Computed values

compound, space group, case, theory, remark, result
normal Ga-O bond near the interface of a-HfO2 on a-InGa3Zn2O8, -, "1.6 Å into the amorphous InGa3Zn2O8 from interface 2, total charge 0, reaction: among the atoms of Ga-O + H2, a step that breaks Ga-O, In-O, In-O, Hf-O, Hf-H and H-H and forms In-H, O-Hf and O-H", HISS, one path at one site in one model; the products have a lower arrangement; not checked against measurements, "final-state energy, EFS, with the bare neutral site and H2 in the gas phase as the energy zero 1.62 eV"
"initially bare InP(110), after adsorbing 4.1 HCl per nm²", -, "removal of one surface atom as InCl3(g), 1.47 nm² cell", RPBE//r2SCAN+rVV10, not checked against measurements; an upper bound, "energy of removal at the most favourable site found, using surface ligands where any are needed 2.53 eV"
"lone Au atom adsorbed on Cl-covered Si(100)-2×1 (two Cl per dimer, one on each Si atom)", -, -, PBEsol, "the same calculation in r2SCAN+rVV10 missed its lab check on metal adatoms; it lies within the top layers, so is no ordinary adatom", Eb of the adatom relative to the free atom (negative = bound) -2.280 eV
Cu_6 on clean AlN(10-10), -, lowest heaped or upright form, r2SCAN+rVV10, -, closest Cu···Cu contact within the cluster 2.31 Å; nearest-neighbour distance to surface N 1.92 Å; sum of the Bader charges of the cluster atoms -0.30 e; net Hirshfeld spin moment of the cluster 0.0 Bohr magnetons; adhesion energy from a single-point free-cluster reference at the supported geometry (positive if bound) 8.75 eV
the gas-phase dissociative ionization e⁻ + IrF3Cl → IrF3 + Cl⁺ + 2 e⁻, -, -, ωB97M-V//ωB97X-D3(BJ), not checked against measurements, thermodynamic energy threshold E_thr at 0 K 15.76 eV
bare α-Al2O3(0001), -, "C atom (bonded to 2 H, O and C) of intact adsorbed EtOH, coverage 0.73 per nm²", r2SCAN ΔSCF on r2SCAN+rVV10 geometries, not checked against measurements, "core-level C 1s binding-energy shift (relative to C bonded to 2 H, O and C in gaseous EtOH) 0.24 eV; initial-state part of the C 1s shift (relative to C bonded to 2 H, O and C in gaseous EtOH) 1.24 eV; final-state (screening) part of the C 1s shift (relative to C bonded to 2 H, O and C in gaseous EtOH) -1.00 eV"
zinc blende aluminum arsenide, "F-43m, No. 216", "oxygen on the arsenic site, in its lowest form at each charge", r2SCAN, not checked against measurements, donor level (+/0) above Ev 1.14 eV; pressure derivative of the (+1/0) level position above the valence-band maximum -14 meV/GPa; d[EC − ε(+1/0)]/dP -6 meV/GPa
SiClI3* → SiClI2* + I* on the Si-terminated Mo3Si(110) surface, -, -, harmonic transition-state theory on r2SCAN+rVV10//rev-vdW-DF2, "the same calculation in rev-vdW-DF2 missed its lab check on barriers; the barrier may be too low, as DFT didn't follow the whole path", decadic logarithm of the forward rate coefficient in s⁻¹ at 200 °C 10.6; decadic logarithm of the forward rate coefficient in s⁻¹ at 300 °C 11.0; decadic logarithm of the forward rate coefficient in s⁻¹ at 400 °C 11.2; base-10 logarithm of the per-site reverse rate constant in s⁻¹ at 300 °C and unit coverages 5.7; log10 of the reaction probability per incident gas molecule at 300 °C 0.0
amorphous Ga-Zn-O with Ga:Zn = 2:1, -, O atom (of those within 4 Å) whose 1s level changes most at an O vacancy (charge +2), r2SCAN ΔSCF, not checked against measurements; a learned potential made the glass; some sites include a lasting rearrangement of the glass, site-to-site variation (1σ) in the O 1s core-level shift across 6 sites 0.37 eV
clean Cu(111), -, "reaction [C4H9S]* + CoCp2 → C5H5* + [C4H9S]Co(C5H5) (CoCp2 = bis(cyclopentadienyl)cobalt) at a full inhibitor layer of butanethiol (bound by BuSH → C4H9S* + ½ H2; 6.1 per nm²), less one molecule per cell,, 1.48 nm² cell, gas at 10 Pa", transition-state theory on optB88-vdW//r2SCAN+rVV10, "not checked against measurements; a lower path may exist; an inhibitor lifts off the surface, over an unknown barrier; an unconfirmed saddle; with estimated vibrations", "common logarithm of the forward reaction rate coefficient (per second, from the adsorbed state) at 250 °C -13.8"
the gas-phase dissociative electron attachment e⁻ + CF3CHFCHF2 → CHF2CHF⁻ (as loosely held pieces) + CF3, -, "parent molecule: 1,1,1,2,3,3-hexafluoropropane", PBE0-D3(BJ)//ωB97X-D3(BJ), not checked against measurements, thermodynamic energy threshold E_thr at 0 K 2.10 eV
SiGe (F-43m) with Ga on 3.12% of the Ge sites (7.3×10²⁰ cm⁻³), -, "ordered alloy, periodic array of neutral dopants, at the undoped r2SCAN lattice", r2SCAN, the same calculation in HSE06 missed its lab check, relative change in the optical effective mass due to spin-orbit coupling for the undoped host at the same hole density in the rigid-band approximation 8 %
bare C54-TiSi2(001), -, "surface Ti atom (bonded to 7 Si, and to C of the adsorbate; 0.1 Å above the adsorbate-free surface's top heavy atom) beside intact adsorbed AlMe3, coverage 0.64 per nm²", r2SCAN ΔSCF on r2SCAN+rVV10 geometries, "its lab check passed, but had no case like this; the thin slab distorts; the surface is metastable, as it has a lower form; its calibration, in a metal, may not carry over; a bond of the surface opens", titanium 2p3/2 electron binding energy below the Fermi level after calibration against a single experimental peak 454.09 eV
H-loss channel forming AsF2⁻ in DEA to gaseous AsHF2, -, -, B2GP-PLYP-D3(BJ)//ωB97X-D3(BJ), not checked against measurements, thermodynamic energy threshold E_thr at 0 K 1.68 eV
the reaction CH3NCH2* → CH3NCH* + H* on Al/Rh-terminated RhAl(110), -, -, optB88-vdW//rev-vdW-DF2, not checked against measurements, "surface reaction energy ΔE, each adsorbate in its own cell -0.25 eV"
"methylated a-SiO2 slab modeling SiOCH, bearing 2.8 Si-CH3 groups and 1.4 OH groups per nm²", -, "reaction O-[C3H9Si]* + TiBr4 → O-TiBr3* + [C3H9Si]Br at a full inhibitor layer of (dimethylamino)trimethylsilane (bound by SiMe3(NMe2) + H* → SiC3H9* + C2H7N; 0.7 per nm²), 1.45 nm² cell", r2SCAN+rVV10, not checked against measurements; one patch of a glass that a learned potential made; the slab may have a lower form, "transition-state energy relative to the separated reactants 1.39 eV; activation energy from the adsorbed state 1.89 eV; reaction energy to the adsorbed products, relative to the separated reactants -0.21 eV; energy of the separated products relative to the separated reactants 0.03 eV"